## Ba₂Cu₂AsSbF₂ (P4mm, #99)
DFT (PBEsol) results
formation energy: -1.72 eV/atom

## ordered Zr₀.₅Ti₀.₅Se₂ (C2/m, #12)
MACE-MPA-0 (machine-learned potential) results
formation energy: -1.06 eV/atom